Calculated properties

Formula	Symmetry	Case	Method	Remark	Result
CdZn2SeTe2(100) slab	I-4m2	d_slab = 10.7 Å	hybrid DFT (HSE06)	-	CBM depth below vacuum 3.61 eV
K2AuCoO4	Amm2	(010) surface, 6.6 Å film	hybrid DFT (HSE06)	-	computed energy band gap 2.84 eV
Co2PdSi2	P4/mbm	-	PBEsol+SOC	-	D(E) averaged from about 0.2 eV below to about 0.2 eV above EF 0.551 states/eV per atom
Au8AgZn5	I-4	Mg-on-Zn substitution (site 1 of 2), 1 in every 10 substituted	DFT (PBEsol)	-	D(E) averaged from about 0.4 eV below to about 0.4 eV above EF 0.278 states/eV per atom
Sc4Ir2Rh(0001) slab	R-3m	d_slab = 7.3 Å	DFT (r2SCAN)	-	work function φ 2.78 eV
Ba4PbAt4	C2/m	-	TM	doubtful: it includes the strain energy of another functional's geometry	formation energy per atom -1.39 eV atom⁻¹
Zr2Nb2C3	R-3m	-	DFT (LDA)	doubtful: it includes the strain energy of another functional's geometry	formation energy per atom -0.70 eV atom⁻¹
RbAgO2(100) slab	C2/c	d_slab = 16.3 Å	HISS	-	computed direct band gap 3.185 eV
La2Zn3MnGe4	P-4m2	-	r2SCAN+rVV10	-	D(E) averaged from about 0.4 eV below to about 0.4 eV above EF 0.338 states/eV per atom; spin polarisation near the Fermi level -41.07 %; max. atomic spin moment ms 3.922 μB
Ti6In6PN2	C2/m	-	SOGGA11	doubtful: it includes the strain energy of another functional's geometry	mixing energy relative to Ti2In2N and Ti2In2P in the R-3m structure 22.13 meV/atom
MgHg3Te4(11-20) slab	R3m	d_slab = 11.5 Å	HSEsol	-	ionization energy 5.52 eV
BaPb2Zr3O9	C2	-	LAK	doubtful: it includes the strain energy of another functional's geometry	formation energy per atom -3.10 eV atom⁻¹